Computed values

At the HSE06 hybrid DFT level, a cobalt substitutional on indium (Co_In) in c-diindium trioxide (charge +1, spin 1/2, on the In site with 6 O at a mean 2.18 Å, about S6 symmetry, nucleus: In with 6 O at 2.14 to 2.23 Å, 6.35 Å from the atom with the most spin, mean of 6 alike) (remark: the isotropic part lacks core polarization) shows a smallest-magnitude principal value of the ¹¹⁵In hyperfine tensor of 1.49 MHz, an A(¹¹⁵In) principal value (second largest in magnitude) of 1.55 MHz and a ¹¹⁵In HFC tensor principal value of greatest magnitude of 1.73 MHz.
According to HSE06 hybrid DFT, the tin–vacancy complex (Sn_Ga–Vac_Zn) in monoclinic indium gallium zinc oxide [P2/m] (Ga and Zn ordered in rows, charge 0, spin 1/2, about C1 symmetry, nucleus: In with 6 O at 2.13 to 2.21 Å, 2.2 Å from the atom with the most spin) (remark: this charge is never the stable one; the isotropic part lacks core polarization) has a smallest-magnitude principal value of the ¹¹⁵In hyperfine tensor of -132 MHz, an A(¹¹⁵In) principal value (second largest in magnitude) of -133 MHz and a ¹¹⁵In HFC tensor principal value of greatest magnitude of -136 MHz.